Calculated properties

| Compound | Symmetry | Case | Theory | Remark | Result |
|---|---|---|---|---|---|
| diamond cubic Si | Fd-3m | S on Si's site next to interstitial N, net spin 0 μB at charge +1 and 1 μB at charge 0 | DD-r2SCAN | depends on the cell's size; such values missed their lab check | relaxation energy (charge +1, from the geometry of charge 0) 0.03 eV; Huang Rhys factor (charge +1, from the geometry of charge 0) 1.2; effective phonon energy (charge +1, along the +1/0 configuration coordinate) 28 meV; relaxation energy (charge 0, from the geometry of charge +1) 0.03 eV; Huang Rhys factor (charge 0, from the geometry of charge +1) 1.1; effective phonon energy (charge 0, along the +1/0 configuration coordinate) 26 meV |
| β-Si3N4 | P63/m | Se on N's site, on the N site with 3 Si neighbours at a mean 1.73 Å, net spin 0 μB at charge +1 and 1 μB at charge 0, in a metastable form at charge +1 | HISS | one charge is never the lowest (negative U); from an extrapolated curve; such values missed their lab check | relaxation energy (charge 0, from the geometry of charge +1) 2.21 eV |